Computed values

MoTi₄ (space group I4/m) was studied in HSE06 hybrid DFT, where its calculated band gap equals 0.00 eV.
Ge₃MgS₂Se₂ (space group R3̄m) was studied in HSE06 hybrid DFT, where its calculated band gap equals 0.77 eV.
Ba₂Cu₂SeTe₂ (space group C2/m) was studied in r2SCAN meta-GGA, where its calculated band gap equals 0.93 eV.
Ba₂O₈SnTi₂ (space group C2/m) was studied in HSE06 hybrid DFT, where its calculated band gap equals 4.33 eV.